Calculations on gaseous TiCl4(OH2) (name: aquatetrachlorotitanium) with B2GP-PLYP-D3(BJ)//ωB97X-D3(BJ) (remark: not checked against measurements) yield a vertical ionization energy of 11.03 eV, an AIE of 10.02 eV, a vertical electron affinity (VEA) of 2.03 eV, an EA_adiab of 2.64 eV and an anion vertical electron detachment energy (VEDE) of 3.12 eV. Calculations on AlMeCl2 adsorbed on Si(100)-(2×1), with one OH and one H on each dimer, and every OH on the same side of the row (molecular adsorbate, areal density 0.85 nm⁻²) with r2SCAN+rVV10 yield a closest bonding distance of adsorbate Al to surface O of 1.86 Å, a smallest H-acceptor separation among surface-donated O-H···Cl hydrogen bonds of 2.35 Å, a largest change in aluminum-chlorine bond length on adsorption of 0.078 Å, a largest change in aluminum-carbon bond length on adsorption of 0.010 Å and a largest change in carbon-hydrogen bond length on adsorption of 0.004 Å.